Pd3Au2Al in C2/m, no. 12, point defect Vac_Al^{0}, 36-atom cell, from the pure elements | MS-B86bl (remark: doubtful: it includes the strain energy of another functional's geometry) | E_form: 3.5 eV
V6WGe in Amm2, no. 38, point defect Ge_V^{0} (site 3 of 4), 32-atom cell, from the pure elements | AM05 (remark: doubtful: it includes the strain energy of another functional's geometry) | E_form: 0.2 eV
Pd4Ag3Te in I4/mmm, neutral Pd vacancy, 32-atom cell, from the pure elements | PET-MAD-S 1.6 (machine-learned potential) | E_form: 0.6 eV
Ca2Zn7Ga in P-4m2, neutral Ca vacancy, 30-atom cell, from the pure elements | PBEsol | E_form: 3.2 eV